DFT results

Task: estimate the r²SCAN result for Ag5AuAl4Si4O18 (space group I41/amd).
Answer: formation enthalpy -2.04 eV per atom

Task: estimate the r²SCAN result for Sc2ON (space group R-3m).
Answer: formation enthalpy -2.77 eV per atom

Q: What does r²SCAN give for phenacite-type LiZnAsO4?
A: The formation enthalpy is -1.76 eV per atom.

Task: estimate the r²SCAN result for Mo3Co2Cu3 (space group P2/m).
Answer: formation enthalpy 0.17 eV per atom

Q: What does HSE06 give for Pb15NiS32 (space group I4, no. 79)?
A: The formation enthalpy is -0.31 eV per atom.

Task: estimate the r²SCAN result for SiC (space group P6_3/mmc, no. 194).
Answer: formation enthalpy -0.19 eV per atom
In the lab, SiC (3C, F-43m) shows a formation enthalpy of -62.7 kJ/mol, or -0.325 eV/atom (298 K).

Task: estimate the HSEsol result for TlIn18Sb5S36 (space group Pm, no. 6).
Answer: formation enthalpy -0.55 eV per atom

Task: estimate the r2SCAN+rVV10 result for PbHf2O6 (space group P4_2/mnm, no. 136).
Answer: formation enthalpy -2.87 eV per atom

Q: What does HSE06 give for TlLa11Nb4O28 (space group P1)?
A: The formation enthalpy is -3.23 eV per atom.

Q: What does r²SCAN give for Be2SnO4 (space group R-3)?
A: The formation enthalpy is -2.35 eV per atom.

Q: What does r²SCAN give for VSbO5 (space group Pnna, no. 52)?
A: The formation enthalpy is -1.96 eV per atom.

Task: estimate the r²SCAN result for SrO2 (space group Pna2_1, no. 33).
Answer: formation enthalpy -2.09 eV per atom
Measurements on SrO2 (I4/mmm) find a formation enthalpy of -153.6 kcal/mol, or -2.22 eV/atom (298 K).

Task: estimate the r²SCAN result for CoGe3 (space group Cmmm, no. 65).
Answer: formation enthalpy 0.18 eV per atom

Q: What does r²SCAN give for Co2Ni3P3 (space group Pbam)?
A: The formation enthalpy is -0.37 eV per atom.

Q: What does r2SCAN+rVV10 give for La5RhTe4 (space group R-3m)?
A: The formation enthalpy is -1.60 eV per atom.

Task: estimate the r2SCAN+rVV10 result for Zn15GeF32 (space group Cmmm, no. 65) (without spin polarization).
Answer: formation enthalpy -2.58 eV per atom

Q: What does rev-vdW-DF2 give for BiSiS3 (space group R-3, no. 148)?
A: The formation enthalpy is -0.51 eV per atom.

Task: estimate the r²SCAN result for BeAl2C2 (space group I-4).
Answer: formation enthalpy 0.00 eV per atom

Q: What does r²SCAN give for Nb2GeB2 (space group Pmmn, no. 59)?
A: The formation enthalpy is -0.61 eV per atom.

Q: What does r²SCAN give for Ni2In-type Zr2Al?
A: The formation enthalpy is -0.39 eV per atom.

Q: What does r²SCAN give for D0a TaNi3?
A: The formation enthalpy is -0.34 eV per atom.

Task: estimate the r2SCAN+rVV10 result for ordered Ba0.5Sr0.5TaO2N (space group Cmc2_1, no. 36).
Answer: formation enthalpy -2.66 eV per atom

Q: What does r²SCAN give for PtSO4 (space group Im-3m, no. 229)?
A: The formation enthalpy is -0.86 eV per atom.

Q: What does r2SCAN+rVV10 give for Pd4Au3Bi (space group I4/mmm, no. 139)?
A: The formation enthalpy is -0.17 eV per atom.

Task: estimate the r²SCAN result for NaCaPd6 (space group P6_3/mmc, no. 194).
Answer: formation enthalpy -0.24 eV per atom

Task: estimate the r²SCAN result for PrSbTe (space group P4/nmm, no. 129).
Answer: formation enthalpy -1.38 eV per atom

Task: estimate the r2SCAN+U result for Bi4Fe8O19 (space group P2/m, no. 10).
Answer: formation enthalpy -1.52 eV per atom

Q: What does r2SCAN+rVV10 give for YMgSi2Te6 (space group R3, no. 146)?
A: The formation enthalpy is -0.62 eV per atom.

Q: What does HSE06 give for Ca2ScGaO5 (space group Pnma, no. 62)?
A: The formation enthalpy is -2.94 eV per atom.

Q: What does PBEsol give for CaB2C2 (space group P4/mbm, no. 127)?
A: The formation enthalpy is -0.33 eV per atom.

Task: estimate the rev-vdW-DF2 result for TiNb2MoO10 (space group P2_1/m, no. 11).
Answer: formation enthalpy -2.64 eV per atom

Q: What does r²SCAN give for ScGe4Te2 (space group R-3m, no. 166)?
A: The formation enthalpy is -0.41 eV per atom.